Simulation summary

Task: estimate the r2SCAN result for an extra O atom in amorphous Ir45Ta55 (mean over cells, at the most stable site) (remark: a learned potential made the glass).
Answer: distance from O to the nearest host atom 2.05 Å and coordination number of O 4.3

Task: estimate the r2SCAN result for an extra O atom in amorphous Ta50C25N25 (mean over cells, at the most stable site) (remark: a most stable site has a host atom moved to another place, and a lower one may have been missed; a learned potential made the glass).
Answer: distance from O to the nearest host atom 2.05 Å and coordination number of O 3.7